DFT results

Crystal, Symmetry, System, Method, Remark, Result
ferroelectric orthorhombic hafnium oxide, -, "V_Hf-W_Hf complex, at the energy minimum of the migration path", HSE06 hybrid DFT, a rival form or path lies close; not checked against measurements, "relaxation volume (charge state -2, electron reservoir at the VBM) 7.0 Å3; trace of the relaxation volume tensor for q = -2, EF at the CBM 4.2 Å3"
α-quartz silica, No. 154, "F_O-As_Si complex, ground-state configuration in each charge state", r2SCAN meta-GGA, the pair may not be bound; not checked against measurements, "relaxation volume (charge state +2, electron reservoir at the VBM) -12.8 Å3; trace of the relaxation volume tensor for q = +2, EF at the CBM 17.0 Å3; strain derivative of the defect formation energy, dE_f/dε, for biaxial tension in the (001) plane, q = +2, EF at the VBM 71 meV/%; minimum ∂E_form/∂ε over orientations, uniaxial tension along [100] with lateral relaxation, charge state +2, Fermi level at Ev -21 meV/%; max. dE_f/dε over orientations (uniaxial stress ∥ [100], tensile ε > 0, q = +2, EF = E_VBM) 76 meV/%"